DFT results

When orthorhombic KSbClF3 (Pbca) is calculated with DFT-r2SCAN, the shortest Sb–F distance is 1.96 Å, the shortest K–F distance is 2.66 Å and the shortest Sb–Cl distance is 3.07 Å.

We ran r²SCAN+rVV10 on monoclinic LaPtTe (C2/m) and found that its shortest Pt–Pt distance is 2.65 Å, its shortest Pt–Te distance is 2.71 Å and its shortest La–Pt distance is 3.13 Å.

When orthorhombic ordered FeTe0.25Se0.75 (Amm2) is calculated with r²SCAN+rVV10, the shortest Fe–Se distance is 2.42 Å and the shortest Fe–Te distance is 2.60 Å.

We ran DFT-r2SCAN on monoclinic TlIn5S8 (Cm) and found that its shortest In–S distance is 2.44 Å and its shortest Tl–S distance is 3.24 Å.

When orthorhombic thallium tetrathiophosphate (Pnma) is calculated with r²SCAN+rVV10, the shortest P–S distance is 2.04 Å and the shortest Tl–S distance is 3.04 Å.

When Mg2Cr3O8 (P63mc) is calculated with r²SCAN+U, the shortest Cr–O distance is 1.85 Å and the shortest Mg–O distance is 1.95 Å.

When orthorhombic Na2CuNiF7 (Imma) is calculated with r²SCAN+U, the shortest Cu–F distance is 1.89 Å, the shortest Ni–F distance is 1.95 Å and the shortest Na–F distance is 2.20 Å.

When cubic TcC3O3Cl (I-43m) is calculated with r²SCAN+rVV10, the shortest C–O distance is 1.15 Å, the shortest Tc–C distance is 1.89 Å and the shortest Tc–Cl distance is 2.57 Å.

We ran r²SCAN+rVV10 on trigonal TlSrScCl6 (P-31c) and found that its shortest Sc–Cl distance is 2.50 Å, its shortest Sr–Cl distance is 2.88 Å and its shortest Tl–Cl distance is 3.15 Å.

When YVRh2Sb2 (Pmn21) is calculated with DFT-r2SCAN, the shortest V–Rh distance is 2.34 Å, the shortest Rh–Sb distance is 2.58 Å and the shortest Y–Rh distance is 2.82 Å.

When tetragonal ordered SrCu2As1.5P0.5 (P-4m2) is calculated with DFT-r2SCAN, the shortest Cu–As distance is 2.44 Å, the shortest Cu–P distance is 2.44 Å and the shortest Sr–As distance is 3.24 Å.

When orthorhombic ScCoAl4 (Pmma) is calculated with DFT-r2SCAN, the shortest Co–Al distance is 2.28 Å and the shortest Sc–Co distance is 2.67 Å.

We ran DFT-r2SCAN on monoclinic Ag3Au6Zn (P2_1/m) and found that its shortest Au–Zn distance is 2.73 Å, its shortest Au–Au distance is 2.83 Å and its shortest Ag–Au distance is 2.86 Å.

When monoclinic Ba3ZrV2O9 (C2) is calculated with r²SCAN+U, the shortest V–O distance is 1.80 Å, the shortest Zr–O distance is 2.09 Å and the shortest Ba–O distance is 2.78 Å.

When tetragonal Mn2CuAl3 (P4/mmm) is calculated with DFT-r2SCAN, the shortest Cu–Al distance is 2.58 Å and the shortest Mn–Al distance is 2.64 Å.

We ran DFT-r2SCAN on monoclinic Sr2EuOsO6 (P2_1/c) and found that its shortest Os–O distance is 1.96 Å, its shortest Eu–O distance is 2.29 Å and its shortest Sr–O distance is 2.53 Å.